First-principles data

tetragonal intermetallic MgLa14Bi (P4/mmm), neutral La_i, calculated in a cell of 32 atoms; r2SCAN+D3(BJ)+SOC; density of states within about 0.4 eV of the Fermi level: 1.247 states/eV per atom
In2BSb3 (I-4m2), Bi substituting for Sb (next to 2 B), 1 in 15; LDA; density of states within about 0.4 eV of the Fermi level: 0.167 states/eV per atom
Ta3AlC2 MAX phase; r2SCAN; density of states within about 0.4 eV of the Fermi level: 0.170 states/eV per atom
Sc3NiAu2 (P4/mmm), Cu substituting for Au, 1 in 8; BEEF-vdW; density of states within about 0.4 eV of the Fermi level: 0.841 states/eV per atom
V2Nb3Ta2C7 (R3m), N substituting for C (site 5 of 7), 4.76% N; PBEsol; density of states within about 0.4 eV of the Fermi level: 0.425 states/eV per atom
tetragonal intermetallic Ti2Ag (I4/mmm); HISS; density of states within about 0.4 eV of the Fermi level: 0.402 states/eV per atom
Sc5FeZn4 (P4/mmm), Cd substituting for Zn (next to 8 Sc and 6 Zn), 1 in 16; PBEsol; density of states within about 0.4 eV of the Fermi level: 0.839 states/eV per atom
tetragonal intermetallic ScPd2Ni (P4/mmm), neutral Ni_Sc, calculated in a cell of 32 atoms; HSE06 (remark: doubtful: the cells may be in different spin or electronic states, so their differences needn't come from the stated change); density of states within about 0.4 eV of the Fermi level: 0.221 states/eV per atom; spin polarisation near the Fermi level: -32.78 %; net spin moment of the cell: 7.503 μB; largest spin moment on one atom: 1.091 μB